1. TaWV2S8 (Pmm2), spins ferromagnetic: r²SCAN+D3(BJ) volume 18 Å³/atom
2. Hf3Co2Cu3 (P-62m): SevenNet-0 (machine-learned potential) (remark: doubtful: it relaxed to a cell whose proportions differ from the given one's by over 8%) lowest optical phonon at the zone centre (negative if imaginary) 71.09 cm⁻¹
3. Nb3GaN (Cmcm), -1.6% biaxial strain in the (001) plane: MACE-MPA-0 (machine-learned potential) volume 14 Å³/atom
4. Ag8In3 (C2/m), +3.6% shear strain between [100] and [010]: LDA density of states within about 0.4 eV of the Fermi level 0.279 states/eV per atom
5. Rb2LiCrH6 (P-3m1): PBEsol+SOC largest spin moment on one atom 2.852 μB, largest orbital moment on one atom, in size 0.017 μB
6. Sr2ZrTiO6 (P21/c): rigid-ion Morse (force field) volume 13 Å³/atom
7. Mn3Fe2Pd2 (R3m), on the lattice of Mn3Fe2Co2: HISS density of states within about 0.2 eV of the Fermi level 0.620 states/eV per atom
8. C9H8BrNO (P-1): TASK hole mass (harmonic mean over directions) 3.646 m_e
9. La2Ni2SnSiC2 (P4mm): PBEsol (remark: without LO-TO splitting) top optical phonon 789 cm-1
10. Sc4Ni6SiGe (P-3m1), -1.6% uniaxial strain along [11-20]: r2SCAN lattice constant a 4.976 Å, lattice constant c 7.775 Å, density 6.365 g/cm³, mean distance to the nearest neighbour 2.527 Å, shortest distance from Ge to its first shell of neighbours 2.455 Å, longest distance from Ge to its first shell of neighbours 2.464 Å
11. Ni2AuTe6 (P-31m): r2SCAN calculated band gap 0.0 eV
12. Cs4CdZnSi2 (C2/m): HSE06 calculated band gap 0.8 eV
13. Ag2GeSiTe4 (Ama2): MACE-MPA-0 (machine-learned potential) energy of formation 0.0 eV/atom
14. Y4Ag2ZnGa (R-3m): PBEsol volume 23 Å³/atom
15. KBiHf2O6 (Amm2): WC calculated smallest direct gap 3.885 eV
16. Ni2AgAuSe8 (C2/m): PET-OMat-S (machine-learned potential) volume 22 Å³/atom